Computed values

(0001)-oriented wurtzite Al0.67Sc0.33N between short-circuited titanium-terminated TiN(111) electrodes (8 cation planes thick, ordered alloy with zigzag chains of the rarer cation, at +2% biaxial strain, rock-salt TiN strained to fit the film, abrupt single-domain model) was studied in PBEsol on r2SCAN+rVV10 geometries (remark: the same calculation in HSE06 missed its lab check; a band edge may be pinned at the Fermi level), where its electron barrier Φe at the interface with negative bound polarization charge equals 0.30 eV, its Φn (P pointing toward the interface) equals 1.24 eV, its Φp (P pointing away from the interface) equals 2.27 eV and its EF − EV at the interface that the polarisation points towards equals 1.33 eV.
the short-circuited TiN(111)/Pca2_1-Hf0.5Zr0.5O2(001)/TiN(111) heterostructure with each electrode terminated by its Ti plane (8 cation planes across the film, ordered alloy, misfit taken up by straining the rock-salt TiN, abrupt single-domain approximation, P measured from cubic fluorite, 1/2 N inserted per terminal cation at the top interface, downward polarization) was studied in PBEsol with a finer k-mesh on r2SCAN+rVV10 geometries (remark: the same calculation in HSE06 missed its lab check; the film became distorted at an interface), where its electron barrier Φe at the interface with negative bound polarization charge equals 0.98 eV, its Φn (P pointing toward the interface) equals 0.40 eV, its Φp (P pointing away from the interface) equals 3.03 eV and its EF − EV at the interface that the polarisation points towards equals 3.61 eV.
Within PBEsol with a finer k-mesh on r2SCAN+rVV10 geometries, a short-circuited Hf(0001)/Hf0.5Zr0.5O2(001)/Hf(0001) capacitor with a polar Pca2_1 film (8 cation layers, ordered alloy, hcp Hf strained to match the film, abrupt interfaces, single domain, polarization referenced to cubic fluorite) (remark: the same calculation in HSE06 missed its lab check; the electrode is strained by up to 5.1%) is found to have an electron barrier Φe at the interface with negative bound polarization charge of 0.79 eV, a Φn (P pointing toward the interface) of 1.18 eV, a Φp (P pointing away from the interface) of 3.26 eV and an EF − EV at the interface that the polarisation points towards of 2.88 eV.
Within HSE06 band edges on the r2SCAN+rVV10 line-up, a T-phase (P4mm) PbTiO3 (001) layer between two grounded Ag (001) contacts (17 cation planes thick, ending in PbO, fcc Ag strained to fit the film, abrupt single-domain model) (remark: this method missed its lab check; the electrode is strained by up to 5.0%; sensitive to the k-mesh; a band edge is near the Fermi level in r2SCAN+rVV10, so carriers may spill into the film) is found to have an electron barrier Φe at the interface with negative bound polarization charge of 2.00 eV, a Φn (P pointing toward the interface) of 0.57 eV, a Φp (P pointing away from the interface) of 0.87 eV and an EF − EV at the interface that the polarisation points towards of 2.30 eV.
(0001)-oriented wurtzite AlN between short-circuited oxygen-terminated IrO2(101) electrodes (single polar domain, 8 cation layers thick, IrO2 (rutile structure) strained to the film's in-plane lattice) was studied in r2SCAN+rVV10 (remark: the same calculation in HSE06 missed its lab check; an electrode reconstructed; an interface reacted), where its electron barrier Φe at the interface with negative bound polarization charge equals 3.45 eV, its Φn (P pointing toward the interface) equals 3.04 eV, its Φp (P pointing away from the interface) equals 1.46 eV and its EF − EV at the interface that the polarisation points towards equals 1.87 eV.
Within TASK on r2SCAN+rVV10 geometries, a shorted capacitor of polar (Pca21) Hf0.5Zr0.5O2 (001) between W(110) electrodes (8 cation planes thick, ordered alloy, at -1% biaxial strain, bcc W strained to fit the film, abrupt single-domain model, polarization counted from cubic fluorite) (remark: the same calculation in HSE06 missed its lab check) is found to have an electron barrier Φe at the interface with negative bound polarization charge of 2.01 eV, a Φn (P pointing toward the interface) of 2.27 eV, a Φp (P pointing away from the interface) of 3.35 eV and an EF − EV at the interface that the polarisation points towards of 3.10 eV.
a short-circuited Pt(111)/wurtzite Al0.67Sc0.33N(0001)/Pt(111) capacitor (sharp-interface monodomain model, 12 cation planes, ordered supercell with zigzag minority-cation chains, Pt (fcc, Fm-3m) strained to the film's in-plane cell) was studied in r2SCAN+rVV10 (remark: the same calculation in HSE06 missed its lab check), where its electron barrier Φe at the interface with negative bound polarization charge equals 1.86 eV, its Φn (P pointing toward the interface) equals 2.19 eV, its Φp (P pointing away from the interface) equals 1.46 eV and its EF − EV at the interface that the polarisation points towards equals 1.14 eV.
tetragonal (P4mm) PbTiO3(001) sandwiched between SrO-terminated SrRuO3(001) electrodes under short-circuit conditions (tFE = 17 cation layers, TiO2-terminated, film strain εxx = εyy = -2%, cubic perovskite SrRuO3 strained to the FE lattice, sharp interfaces, single domain) was studied in r2SCAN+rVV10 (remark: the same calculation in HSE06 missed its lab check; sensitive to spin; carriers spilled into the film in r2SCAN+rVV10, so barriers and fields reflect a pinned band edge, not the interface), where its electron barrier Φe at the interface with negative bound polarization charge equals 1.85 eV, its Φn (P pointing toward the interface) equals -0.49 eV, its Φp (P pointing away from the interface) equals 0.12 eV and its EF − EV at the interface that the polarisation points towards equals 2.45 eV.
a shorted capacitor of tetragonal (P4mm) PbTiO3 (001) between Pt(001) electrodes (25 cation planes thick, ending in PbO, fcc Pt strained to fit the film, abrupt single-domain model) was studied in LDA on r2SCAN+rVV10 geometries (remark: the same calculation in HSE06 missed its lab check), where its electron barrier Φe at the interface with negative bound polarization charge equals 1.00 eV, its Φn (P pointing toward the interface) equals 0.66 eV, its Φp (P pointing away from the interface) equals 0.63 eV and its EF − EV at the interface that the polarisation points towards equals 0.98 eV.
Within PBEsol on r2SCAN+rVV10 geometries, a T-phase (P4mm) KNbO3 (001) layer between two grounded Ag (001) contacts (16 cation planes thick, ending in NbO2 below and KO above, fcc Ag strained to fit the film, abrupt single-domain model, polarized toward the top interface) (remark: the same calculation in HSE06 missed its lab check; sensitive to the k-mesh; carriers spilled into the film in r2SCAN+rVV10, so barriers and fields reflect a pinned band edge, not the interface) is found to have an electron barrier Φe at the interface with negative bound polarization charge of -0.60 eV, a Φn (P pointing toward the interface) of 0.56 eV, a Φp (P pointing away from the interface) of 2.16 eV and an EF − EV at the interface that the polarisation points towards of 0.99 eV.
a shorted capacitor of tetragonal (P4mm) BaTiO3 (001) between V(001) electrodes (16 cation planes thick, ending in TiO2 below and BaO above, bcc V strained to fit the film, abrupt single-domain model, polarized away from the top interface, reached by spontaneous reversal from the opposite polarity) was studied in HSE06 band edges on the r2SCAN+rVV10 line-up (remark: this method missed its lab check; the electrode is strained by up to 5.9%; carriers spilled into the film in r2SCAN+rVV10, so barriers and fields reflect a pinned band edge, not the interface), where its electron barrier Φe at the interface with negative bound polarization charge equals -0.04 eV, its Φn (P pointing toward the interface) equals 0.37 eV, its Φp (P pointing away from the interface) equals 3.38 eV and its EF − EV at the interface that the polarisation points towards equals 2.97 eV.
an m-phase (P21/c) ZrO2(001) capacitor with Ru(0001) top and bottom electrodes shorted together (8 cation planes thick, clamped to the polar phase's lattice, twofold axis a along the polar phase's long axis, hcp Ru strained to fit the film, abrupt single-domain model) was studied in HSE06 band edges on the r2SCAN+rVV10 line-up (remark: this method missed its lab check; the electrode is strained by up to 5.5%), where its n-type Schottky barrier height ΦBn (mean of the two interfaces) equals 1.52 eV and its average p-type Schottky barrier height of the two interfaces equals 3.76 eV.